Calculations on the Y$_{Si}$ defect in alpha-quartz SiO$_2$ (space group P3$_2$21) (charge +1, spin 1, about C1 symmetry, nucleus: O with 1 Si at 1.59 Å and 1 Y at 2.06 Å, 2.59 Å from the atom with the most spin) with PBEsol on HSE06 geometries (remark: a lower, rearranged state exists) yield an a$_{iso}$(¹⁷O) of -22.7 MHz, a ¹⁷O anisotropic hfi parameter (A∥ − a)/2 of -9.84 MHz, an e²qQ/h for ¹⁷O of -2.82 MHz and a net spin within the atom's Voronoi cell of 0.133 electrons. With r²SCAN on HSE06 geometries, we obtain for the O$_{i}$–H$_{i}$ center in ordered Hf$_{0.5}$Zr$_{0.5}$O$_2$ (space group Pc) (polar orthorhombic phase, Hf and Zr in alternate (001) planes, charge 0, spin 1/2, about C1 symmetry, nucleus: O with 1 O at 2.05 Å, 2 Zr at 2.10 to 2.16 Å and 1 Hf at 2.20 Å, 2.05 Å from the atom with the most spin) (remark: this charge is never the stable one; in a test radical the isotropic part was over 25% off the all-electron value) an a$_{iso}$(¹⁷O) of -81.2 MHz and a ¹⁷O anisotropic hfi parameter (A∥ − a)/2 of -66.4 MHz.